Computed values

r2SCAN run on Al₁₂Mg₁₇ in I4̄3m, #217 finished: formation energy = -0.02 eV/atom [measured: formation enthalpy -110 kJ/mol (α-Mn type)]
r²SCAN+rVV10 run on Cs3Au2I in Cmmm finished: formation energy = -0.79 eV/atom
HSE06 run on Be₃ClFH₄ in P1, #1 finished: formation energy = -0.84 eV/atom
PBE run on MgO₆PdSm₂ in P2₁/c, #14 finished: formation energy = -2.42 eV/atom